{"formula": "Rb5ClI4(010) surface", "sg": "Immm", "case": "10.8 Å film", "xc": "r²SCAN", "electron affinity [eV]": 1.23}
{"formula": "EuSnF7(100) surface", "sg": "P2_1", "case": "11.8 Å film", "xc": "r²SCAN", "electron affinity [eV]": 8.15}